DFT results

crystal; symmetry; case; method; work function [eV]
monoclinic PdGeBi(100) surface; C2/m; 4.4 Å film; r2SCAN; 4.06
orthorhombic intermetallic LaSc2Ga4(010) surface; Immm; 8.3 Å film; vdW-DF-C09; 2.95